Computed values

amorphous phase of InGaZnO4 (270 K/ps quench), O atom (neighbours Ga at 1.83 Å (which has 5 O), Zn at 1.90 Å (4 O), Zn at 1.94 Å (4 O); 3.6 Å from the defect) at an O vacancy holding one H (charge +1; as H on metal; the missing O was bonded to 2 In and 2 Ga; nearest metals Ga at 1.9 Å, In at 2.2 Å, Ga at 2.6 Å, In at 2.8 Å and In at 3.5 Å) / LAK ΔSCF on r2SCAN geometries (remark: not checked against measurements; a learned potential made the glass; without the cell's charged background, about 0.2 eV higher per unit of positive charge) / oxygen 1s core-level binding energy minus its mean value in the film without defects -0.74 eV
α-quartz SiO2, O-site S paired with Si-site Mg, charge 0, atom: O with 1 Si at 1.68 Å, 1 S at 1.74 Å and 1 Mg at 2.06 Å, 1.3 Å from the defect / PBEsol ΔSCF on r2SCAN geometries (remark: such values missed their lab check) / O 1s core-level shift relative to the perfect crystal 0.70 eV
amorphous HfO2 with 6.7 OH per nm², reaction [C2H3O2]* + Hf(NEtMe)4 → NEtMe* + [C2H3O2]Hf(NEtMe)3* (Hf(NEtMe)4 = tetrakis(ethylmethylamido)hafnium) at a full inhibitor layer of acetic acid (bound by AcOH + OH* → C2H3O2* + H2O; 6.7 per nm²), less one molecule per cell,, 1.19 nm² cell / rev-vdW-DF2//r2SCAN+rVV10 (remark: not checked against measurements; an unconfirmed saddle; crowded by its periodic images; one patch of a glass that a learned potential made) / activation barrier from the adsorbed state 1.93 eV
Si(100)-(2×1):H with one H per dimer atom, etch step (*Si)2(*SiH)Si(OH) + HF(g) → (*Si)(*SiH)SiF(OH) + *SiH (HF breaking the Si-Si back bond), 1.18 nm² surface cell / r2SCAN+rVV10 (remark: this method missed its lab check on barriers; a lower path may exist) / activation energy from the adsorbed state 1.77 eV / TS energy relative to isolated reactants 1.22 eV / Ea (reverse) 2.03 eV
bond scission of adsorbed SiOH that gives OH* and Si* on ruthenium (0001) / r2SCAN+rVV10//rev-vdW-DF2 (remark: the same calculation in rev-vdW-DF2 missed its lab check) / barrier height from the adsorbed reactant to the transition state 1.49 eV
C in Fd-3m, triaxial tension, σ1 = σ2 = σ3 / RPBE / stress under hydrostatic tension at 12% mean linear strain 73.1 GPa / stress under hydrostatic tension at 14% mean linear strain 75.7 GPa / stress under hydrostatic tension at 16% mean linear strain 76.7 GPa / stress under hydrostatic tension at 18% mean linear strain 76.5 GPa / stress under hydrostatic tension at 20% mean linear strain 75.3 GPa / stress under hydrostatic tension at 22% mean linear strain 73.3 GPa